clean (100) surface of MgO, surface Mg atom (bonded to 5 O, and to F of the adsorbate; level with the adsorbate-free surface's top heavy atom) beside intact adsorbed hexafluoroacetylacetone (enol), coverage = 0.71/nm2; HSE06 ΔSCF on r2SCAN+rVV10 geometries (remark: its lab check passed, but had no case like this; its calibration, in a metal, may not carry over; at best metastable, as a reacted form is lower; a bond of the surface opens); binding energy Eb of the magnesium 2p3/2 level with respect to the vacuum level of the surface without adsorbates (calibrated to one measured line) 54.21 eV